Calculated properties

Calculations on Zn₂MgS₂Se (space group I-4m2) with DFT-LDA yield a C13 of 65.89 GPa, a C33 of 93.55 GPa, a C44 of 32.36 GPa, a ν_VRH of 0.357, a polycrystalline P-wave velocity of 5.205 km/s and an isotropic aggregate VS of 2.452 km/s.
Calculations on Zn5S3SeTe (space group R3m) with Stillinger-Weber (force field) (remark: without LO-TO splitting) yield a highest-frequency Γ mode without LO–TO splitting of 450 cm-1.
Calculations on Al₄MgAs₄Se (space group R3m) with PET-OMat-S (machine-learned potential) yield a wavenumber of the lowest-lying optical phonon at the Brillouin zone centre (negative if imaginary) of 41.99 cm-1.
With SOGGA, we obtain for Ni₂Sr₅BaO₈ (space group C2) a cell volume per atom of 15.5 A^3/atom.
Calculations on AlBN₂ (space group Pm) (-1% uniaxial deformation along [100]) with r²SCAN+rVV10 yield a unit-cell parameter a of 3.096 angstrom, a unit cell dimension b of 2.779 angstrom, a lattice parameter c of 4.434 angstrom, a ρ of 2.924 g cm⁻³, a nearest-neighbor distance averaged over all atoms of 1.528 angstrom and a shortest N nearest-neighbour distance of 1.369 angstrom.
Calculations on BaPdSb (space group P-6m2) with r²SCAN (remark: doubtful: two programs disagree under PBEsol) yield a ρab (phonon-limited, 300 K) of 20.41 μΩ-cm, a phonon-induced electrical resistivity in the c direction at 300 K of 281.5 μΩ-cm and an electron-phonon coupling parameter of 0.449.
With r²SCAN, we obtain for MgTiIrIn (space group F-43m) an average electron effective mass of 1.95 m₀.
Calculations on Mg2Si2P3As (space group C2) with PET-OMat-S (machine-learned potential) yield a cell volume per atom of 21.9 A^3/atom.
With HSE, we obtain for GeSi₂ (space group Imma) a calculated VBM–CBM gap of 1.05 eV.
With r²SCAN+D4, we obtain for Al₃BN₄ (space group P-43m) a wavenumber of the lowest-lying optical phonon at the Brillouin zone centre (negative if imaginary) of 352.1 cm-1, a mean high-frequency relative permittivity of 4.478, a zero-frequency electronic refractive index (directional average) of 2.116 and an optical anisotropy Δn (ne − no) of 0.000.
Calculations on L12 Pt₃Mn with HSE12s (remark: without LO-TO splitting) yield a highest-frequency Γ mode without LO–TO splitting of 213 cm-1.
Calculations on Hg3Cd3S5Se (space group P3m1) with PET-OMAD-S (machine-learned potential) yield a wavenumber of the lowest-lying optical phonon at the Brillouin zone centre (negative if imaginary) of 16.90 cm-1, a κl,avg (300 K) of 1.007 W m-1 K-1, a lattice thermal conductivity perpendicular to the c axis at 300 K of 1.340 W m-1 K-1, a c-axis lattice thermal conductivity at 300 K of 0.340 W m-1 K-1 and an isotopically pure lattice thermal conductivity κ_pure at 300 K, averaged over x, y and z of 1.028 W m-1 K-1.
With rVV10, we obtain for Sn₂Cd₂S₃Te (space group Amm2) (lattice fixed to that of Pb₂Sn₂S₃Te) a nearest-neighbor distance averaged over all atoms of 2.717 angstrom and a mean Cd-site bond distance (CN = 5) of 2.999 angstrom.
With HSE, we obtain for Mo₂ZrN₃ (space group P-6m2) an E_form of -0.61 eV/atom.
Calculations on Al₃CuNi₂ (space group Cmmm) with PET-OMat-S (machine-learned potential) yield a wavenumber of the lowest-lying optical phonon at the Brillouin zone centre (negative if imaginary) of 74.75 cm-1.
With PBEsol+SOC, we obtain for AlBPSb (space group P3m1) (-1% biaxial strain parallel to (0001)) a strain energy Es of 2.754 meV/atom and a mean in-plane normal stress in the tension-positive convention of -2.287 GPa.
Calculations on TiSrO₃ (space group R3c) with evGW0@r²SCAN yield a calculated VBM–CBM gap of 4.08 eV. In the lab, TiSrO3 (Pm-3m) shows a band gap of 3.2 eV (298 K).
Calculations on Al₃PtZr₃Si₂ (space group P-62m) with HSE yield a K0 of 148 GPa.
With HSE, we obtain for A15 Nb₃Ge (-1.5% uniaxial deformation along [110]) a DOS near EF (about ±0.2 eV) of 0.874 states/eV per atom and a σ (uniaxial, tension positive) of -2.095 GPa.
Calculations on ScGe₂SbSe₄S (space group Cm) with r²SCAN+rVV10 yield a mh* (harmonic average over directions) of 0.147 m₀.
Calculations on V₂W₃C₅ (space group P-6m2) with HSE yield a calculated VBM–CBM gap of 0.00 eV.
With PET-OMAD-S (machine-learned potential), we obtain for SbAsN₆ (space group R3) an E_form of 0.93 eV/atom.
With SCAN+rVV10, we obtain for ZnIrBa₂O₆ (space group Fm-3m) (+2% (001) biaxial strain, out-of-plane dimension fixed) (remark: not the ground state) a net magnetization of 0.30 μB/atom.
Calculations on Mo₃TaTi₂ (space group Cmmm) with r²SCAN yield a DOS near EF (about ±0.2 eV) of 1.457 states/eV per atom.
Calculations on Cu₃TaTi₂ (space group P2/m) with MACE-MPA-0 (machine-learned potential) (remark: without LO-TO splitting) yield a highest-frequency Γ mode without LO–TO splitting of 235 cm-1.
Calculations on AgCa₂Sr (space group P4mm) with GGA-PBEsol (remark: without LO-TO splitting) yield a highest-frequency Γ mode without LO–TO splitting of 158 cm-1.
Calculations on Al2PAs (space group R-3m) (+2.4% biaxial strain in the (0001) plane) with HSE yield a cell volume per atom of 17.5 A^3/atom.
Calculations on Zn4OTe3 (space group P-43m) with GGA-PBEsol yield an E_form of -0.48 eV/atom.
With r²SCAN, we obtain for AlTa₂C (space group R-3m) an E_form of -0.49 eV/atom.
With DFT-LDA, we obtain for Ga₂ZnAuLa (space group I-4m2) (lattice fixed to that of LaCuZnGa₂) a DOS near EF (about ±0.2 eV) of 0.335 states/eV per atom.
With rVV10, we obtain for PdPtSe₄ (space group C2/m) (+0.75% biaxial strain parallel to (100)) a wavenumber of the lowest-lying optical phonon at the Brillouin zone centre (negative if imaginary) of 82.26 cm-1.
Calculations on In5NP2As2 (space group R3m) (-0.8% biaxial strain in the (0001) plane) with GFN1-xTB (tight binding) yield a strain energy Es of 1.060 meV/atom and a mean in-plane normal stress in the tension-positive convention of -0.825 GPa.